First-principles data

harmonic transition-state theory on optB88-vdW//rev-vdW-DF2 gives SiH2Cl2* → SiH2Cl* + Cl* on the Si-terminated CoSi2(111) surface with 3.6 CO/nm² preadsorbed (1.12 nm² cell) (remark: the same calculation in rev-vdW-DF2 missed its lab check on clean surfaces' barriers) a log10 of the forward rate constant in s⁻¹ (200 °C) of 2.6, a log10 of the forward rate constant in s⁻¹ (300 °C) of 4.2, a log10 of the forward rate constant in s⁻¹ (400 °C) of 5.3, a log10 of the backward rate constant in s⁻¹ (300 °C, per site at unit coverages) of 2.5 and a log10 of the reaction probability per collision from the gas (300 °C, if the layer doesn't block it) of -6.8. RPBE//r²SCAN+rVV10 gives the reaction SnH4(g) + H* → SnH3* + H2(g) (exchange with a surface group; the two bonds swap partners) at a surface Sn atom next to Ge on Ge(001)-(2×1):H (2.56 nm² cell) (remark: not checked against measurements) an activation barrier (from the adsorbed state) of 1.12 eV, a transition-state energy (relative to the separated reactants) of 1.31 eV, a reverse barrier (from the adsorbed products) of 1.89 eV and an overall barrier (largest rise from any state to a later one, desorption included) of 1.31 eV.